rev-vdW-DF2 run on subsurface H_i in Al(111), 2.0 H atoms/nm², lowest-energy site 2.15–4.3 Å below the surface finished: E_abs(H) vs. ½ H2(g) (exothermic if < 0) = 0.57 eV
HSE06 ΔSCF on r2SCAN+rVV10 geometries run on bare (10-10)-oriented β-Si3N4 surface, Cl atom (bonded to Si of the surface; one of 2 alike) of reacted AlCl3 (split into AlCl (on N) and 2 × Cl (on Si)), 0.76 nm⁻² coverage (remark: not checked against measurements; other products may be lower) finished: Cl 2p3/2 core-level shift (CLS) from the line of Cl bound to Al in gas-phase AlCl3 = -0.96 eV
r2SCAN ΔSCF on r2SCAN+rVV10 geometries run on clean anatase TiO2(101), surface Ti atom (bonded to 5 O, and to N of the adsorbate; 0.7 Å below the adsorbate-free surface's top heavy atom; one of 2 alike) beside intact adsorbed SiH(NMe2)3, 0.86 nm⁻² coverage (remark: its lab check passed, but had no case like this; at best metastable, as a reacted form is lower; less sure for a transition metal in a compound) finished: initial-state contribution to the Ti 2p3/2 core-level shift relative to the substrate peak = -0.12 eV
harmonic transition-state theory on rev-vdW-DF2 run on the reaction Ni(CH2CHCH2)(Cp)* + H* → Ni(CH2CHCH2)* + CpH* on Ni-terminated δ-Ni2Si(100) (axes b < a < c) (remark: this method missed its lab check on barriers; an adsorbate's ring lies on the surface, and has nearly left its metal) finished: base-10 logarithm of the per-site forward rate constant in s⁻¹ at 200 °C and unit coverages = 6.1, base-10 logarithm of the per-site forward rate constant in s⁻¹ at 300 °C and unit coverages = 7.2, base-10 logarithm of the per-site forward rate constant in s⁻¹ at 400 °C and unit coverages = 8.0